Calculated properties

Calculations on GeSi4Sn3 (R3) with PBEsol yield an average DOS within approximately ±0.4 eV of the Fermi level of 0.318 states/eV per atom.